DFT results

As$_{2}$Si$_{2}$TaV (P4mm, tetragonal)
functional: r2SCAN
Si–Si nearest-neighbor distance: 2.44 Å
nearest-neighbour V–Si distance: 2.54 Å
nearest-neighbour V–As distance: 2.62 Å
nearest-neighbour Ta–Si distance: 2.65 Å
nearest-neighbour Ta–As distance: 2.67 Å

Na3Tl3SnCl8 (R-3m)
functional: r²SCAN+rVV10
basal-plane hole effective mass: 2.4 m0
hole effective mass along [001]: 36 m0